Calculated properties

Ga2O3, thin film exposing the (0001) face, about 9 Å thick / HSE06@PBE / conduction band minimum below the vacuum level 3.61 eV
galena (PbS), (1 1 0) surface plane, 8.5 Å film / GGA-PBE / VBM depth below vacuum 4.66 eV [experiment: PbS (Fm-3m): ionisation energy = 5 eV (photoemission threshold)]
PtNiCu2(0 1 0) slab (space group Cm), 7.9 Å film / GGA-PBEsol / net magnetization 0.16 Bohr magnetons per atom
simple cubic Ge (space group Pm-3m), neutral Ge interstitial, 32-atom cell / r²SCAN / electronic DOS in a window of about ±0.4 eV centered on the Fermi energy 0.400 states/eV per atom
Ag4Zn2Si2S7O (space group P1) / GGA-PBEsol / electron effective mass m* 0.21 m_0
Cs4Sn3PbI12 (space group I4/m) / HSE06+D3(BJ) / computed band gap 1.37 eV
BiIr2NbS8 (space group Pmn2_1), two-dimensional structure, 2 layers / HSE / computed smallest valence-to-conduction band gap at the same k-point 0.916 eV
HfSnSi2O8 (space group I-4m2) / MACE-MPA-0+D3(BJ) (machine-learned potential) / heat of formation -2.88 eV/atom
MnAs2O6 (space group P-31m) / LDA+U / largest on-site spin moment 4.605 μ_B
In3P2Sb(0 1 0) slab (space group Imm2), 19.4 Å film / GGA-PBEsol / VBM depth below vacuum 4.60 eV
rock-salt PbSe(0 0 1) slab, 15.3 Å film / HSE06@PBE / conduction band minimum below the vacuum level 3.67 eV [experiment: PbSe (Fm-3m): electron affinity = 4.2 eV]
AuCu4(10-11) slab (space group R-3m), 4.6 Å film / MACE-MPA-0 (machine-learned potential) / surface energy σ 1.12 J/m2 [experiment: Cu0.8Au0.2 (alloy): mean surface energy = 1.16 J/m² (1123 K)]
HfNbC2(11-20) slab (space group P-6m2), 9.6 Å film / GGA-PBEsol / surface energy σ 3.69 J/m2
OsO2 (space group P42/mnm), P substituting for O, 1 in 16 / vdW-DF-C09 (remark: doubtful: it includes the strain energy of another functional's geometry) / ΔE_sub 3.97 eV
InSn (space group P4/mmm) / DFT-LDA (remark: doubtful: it includes the strain energy of another functional's geometry) / enthalpy of mixing ΔH_mix with respect to pure I4/mmm indium and I4/mmm tin 6.282 meV per atom
MgZnO2(11-20) slab (space group P3m1), 9.8 Å film / rigid-ion Morse (force field) / surface energy σ 1.27 J/m2